First-principles data

[Cu(C$_{2}$H$_{4}$NO$_{2}$)(H$_{2}$O)]⁰(aq), distorted T-shaped, singlet, ligand bound by 1 O on N and 1 carbonyl O, protonated at amide N; ligand, in any protonation state: acetohydroxamate / B3LYP-D4/C-PCM with no outer waters / highest harmonic wavenumber 3814 cm-1